DFT results

1. Mg3SeTe2 (space group Imm2, orthorhombic), Zn_Mg (next to 1 Se and 3 Te), 1 in every 15 substituted: PET-OMat-S+D3(BJ) (machine-learned potential) ΔE_sub 0.98 eV